First-principles data

InB3O6 (space group C2), mobile holes (h⁺) by HSE06 with spin–orbit coupling -> S (300 K, doping 1e+18 cm⁻³) 631 μV K⁻¹, S (300 K, doping 1e+19 cm⁻³) 434 μV K⁻¹, S (300 K, doping 1e+20 cm⁻³) 241 μV K⁻¹, S (300 K, doping 1e+21 cm⁻³) 88 μV K⁻¹